Calculated properties

According to r2SCAN+rVV10, a-Al-Mg-Sr-O (cation ratio Al:Mg:Sr = 80:14:6) (remark: a learned potential made the glass) has a vibrational specific heat (harmonic, T = 500 K) of 0.958 J/(g K) and a vibrational specific heat (harmonic, T = 600 K) of 1.01 J/(g K).